Calculated properties

Task: estimate the r²SCAN+U+rVV10 result for Pb3VBr8 (space group R-3m).
Answer: energy separation to the next valence band of the same spin 0.04 eV

Q: What does DFT-r2SCAN give for AcMnIO6 (space group P312)?
A: The energy separation to the next valence band of the same spin is 0.08 eV.

Task: estimate the DFT-r2SCAN result for FeLi4Po3O12 (space group #3).
Answer: energy separation to the next valence band of the same spin 0.00 eV

Q: What does DFT-r2SCAN give for CmHSe (space group #187)?
A: The energy separation to the next valence band of the same spin is 0.51 eV.

Q: What does r²SCAN+U give for ScZrMoO6 (space group P42nm)?
A: The energy separation to the next valence band of the same spin is 0.00 eV.

Task: estimate the DFT-r2SCAN result for PuCu2Ba3O9 (space group #12).
Answer: energy separation to the next valence band of the same spin 0.18 eV

Q: What does r²SCAN+U give for urania (space group #225)?
A: The energy separation to the next valence band of the same spin is 0.19 eV.

Q: What does r²SCAN+U give for CrMnLiO4 (space group #74)?
A: The energy separation to the next valence band of the same spin is 0.00 eV.

Task: estimate the r²SCAN+U+rVV10 result for Mn2GeI6 (space group #162).
Answer: energy separation to the next valence band of the same spin 0.16 eV

Task: estimate the r²SCAN+U result for V2URbO8 (space group #164).
Answer: energy separation to the next valence band of the same spin 1.03 eV and separation of the valence-band edges of the two spin channels 1.06 eV

Q: What does DFT-r2SCAN give for Np2CeLi3S6 (space group #12)?
A: The energy separation to the next valence band of the same spin is 0.29 eV and the separation of the valence-band edges of the two spin channels is 2.23 eV.

Q: What does r²SCAN+U give for VNiAsO6 (space group #163)?
A: The energy separation to the next valence band of the same spin is 0.02 eV.

Task: estimate the r²SCAN+U result for In8Ni2BaO15 (space group #36).
Answer: energy separation to the next valence band of the same spin 0.00 eV

Task: estimate the DFT-r2SCAN result for Sr2BeUS5 (space group Cmc21).
Answer: energy separation to the next valence band of the same spin 0.00 eV

Q: What does r²SCAN+U+rVV10 give for ZrFe2I8 (space group #12)?
A: The energy separation to the next valence band of the same spin is 0.00 eV.

Q: What does r²SCAN+rVV10 give for ruthenium tetrabromide (space group #65)?
A: The energy separation to the next valence band of the same spin is 0.00 eV.